First-principles data

LaRuBr (P-3m1) by r2SCAN+rVV10 (remark: the magnetic order is undecided) → net moment 0.1 μB/atom
AcCdSb (P6$_{3}$/mmc) by r2SCAN → net moment 0.0 μB/atom
ReTc5Sn2As12 (Fmm2) by r2SCAN+rVV10 → net moment 0.0 μB/atom
TaRhGe (Pnma) by r2SCAN → net moment 0.0 μB/atom
Li$_{2}$ZnSi (F$\bar{4}$3m) by r2SCAN → net moment 0.0 μB/atom
K2PbSnSb2 (P3m1) by r2SCAN+rVV10 → net moment 0.0 μB/atom
CsGeSbCl$_{6}$ (R3m) by r2SCAN+rVV10 → net moment 0.0 μB/atom
SrCaSnO$_{4}$ (P2$_{1}$) by r2SCAN → net moment 0.0 μB/atom
K$_{2}$GeO$_{2}$ (P2$_{1}$2$_{1}$2$_{1}$) by r2SCAN+rVV10 → net moment 0.0 μB/atom
PdP$_{2}$O$_{6}$ (Pmna) by r2SCAN → net moment 0.0 μB/atom
potassium indium bismuth arsenide (K₃InBiAs) (#26) by r2SCAN → net moment 0.0 μB/atom
LaTmO3 (Pnma) by r2SCAN (remark: 4f moments left out) → net moment 0.0 μB/atom
Cd$_{2}$(BF$_{4}$)As (P2$_{1}$2$_{1}$2$_{1}$) by r2SCAN+rVV10 → net moment 0.0 μB/atom
Sr$_{2}$CaCd$_{2}$ (I4/mmm) by PBEsol → net moment 0.0 μB/atom
Sc2TaAlC2 (P63/mmc) by PBEsol → net moment 0.0 μB/atom
LaOBr (P4/nmm) by r2SCAN → net moment 0.0 μB/atom
YIr$_{5}$ (P6/mmm) by r2SCAN → net moment 0.0 μB/atom
BaMnZnP$_{2}$ (I$\bar{4}$m2) by r2SCANh → net moment 0.0 μB/atom
wurtzite CdSe by r2SCAN+rVV10 → net moment 0.0 μB/atom
Rb$_{2}$Au$_{3}$Te$_{3}$ (P$\bar{6}$2m) by r2SCAN+rVV10 → net moment 0.0 μB/atom
ZrOs2 (P63/mmc) by r2SCAN → net moment 0.0 μB/atom
Na$_{2}$(BF$_{4}$)(BH$_{4}$) (P$\bar{4}$2m) by r2SCAN → net moment 0.0 μB/atom
GaCrO$_{3}$ (R3c) by r2SCAN+U+rVV10 → net moment 0.6 μB/atom
CaTeI (P4/nmm) by r2SCAN+rVV10 → net moment 0.0 μB/atom